HSE06 predicts that SnZnSiO5 (Amm2, no. 38) has a calculated maximum bandgap in the neighbourhood of the Fermi energy of 3.284 eV and a calculated HOMO-LUMO gap of 3.284 eV.
PBEsol predicts that AuBS2 (P21) has a compression modulus of 66 GPa.
r2SCAN predicts that a Nb-for-Hf substitution in AlB2-type hafnium diboride (P6/mmm, no. 191) (1-in-8 replacement) has an energy of substitution of 0.91 eV.
r2SCAN predicts that MnTiO4 (I-4m2, no. 119) has an a-axis length of 3.738 Å, a lattice parameter c of 9.348 Å, a ρ_calc of 4.241 g/cm³, an average distance from each atom to its closest neighbor of 1.895 Å and a shortest interatomic distance d_min of 1.881 Å.
r2SCAN+SOC gives A15 V3Ge a density of states N(E) averaged over approximately E_F ± 0.4 eV of 1.198 states/eV per atom.
MS1 predicts that neutral Zr on the Rh site in RhRuZr4 (P4/mmm, no. 123) (24-atom simulation cell) has a density of states N(E) averaged over approximately E_F ± 0.4 eV of 0.958 states/eV per atom.
SG4 gives a (10-10) slab of IrSc3O (R-3c, no. 167) (7.0-Å-thick slab) a density of states N(E) averaged over approximately E_F ± 0.2 eV of 0.794 states/eV per atom.
PET-OMat-S (machine-learned potential) gives CdMg3Ba4 (Im-3m, no. 229) an E_form of -0.11 eV atom⁻¹.
PBEsol gives CoPd2K2S4 (Fmmm, no. 69) an average volume per atom of 22.1 Å³ per atom.
PBEsol gives a neutral Pt self-interstitial in Cu2Pt3La (P6/mmm, no. 191) (36-atom simulation cell) a density of states N(E) averaged over approximately E_F ± 0.4 eV of 0.486 states/eV per atom.
DD-r2SCANH+SOC gives MoSr2O5 (C2/m, no. 12) a calculated maximum bandgap in the neighbourhood of the Fermi energy of 5.361 eV and a calculated HOMO-LUMO gap of 5.361 eV.
r2SCAN+D3(BJ) gives Nb5Ta8 (P-1, no. 2) a density of states N(E) averaged over approximately E_F ± 0.4 eV of 1.255 states/eV per atom.